Simulation summary

Formula; Method; Remark; 0 K thermochemical limit for the reaction [eV]
gas-phase dissociative ionization e⁻ + InMe2(SMe) → InMe2 + SMe⁺ + 2 e⁻; B2GP-PLYP-D3(BJ)//ωB97X-D3(BJ); not checked against measurements; 12.26
gas-phase dissociative ionization e⁻ + MgMe → Mg⁺ + CH3 + 2 e⁻; r2SCAN-D4//ωB97X-D3(BJ); not checked against measurements; 8.52
gas-phase electron-impact dissociative ionization e + Si(SiH3)F2 → SiF2⁺ + SiH3 + 2e; r2SCAN-D4//ωB97X-D3(BJ); not checked against measurements; 11.83
Cl⁻ production by DEA to gas-phase Sn(GeH3)Cl3 with Sn(GeH3)Cl2 as the neutral fragment; r2SCAN-D4//ωB97X-D3(BJ); not checked against measurements; 0.04